Calculated properties

Within SevenNet-l3i5 (machine-learned potential), TaW2B4 (space group Immm, no. 71) is found to have a lowest optical phonon at the zone centre (negative if imaginary) of 87.67 cm⁻¹.
Cu2ZrSSeTe (space group C2/m, no. 12) was studied in PET-OMAD-S+D3(BJ) (machine-learned potential), where its lowest optical phonon at the zone centre (negative if imaginary) equals 47.12 cm⁻¹.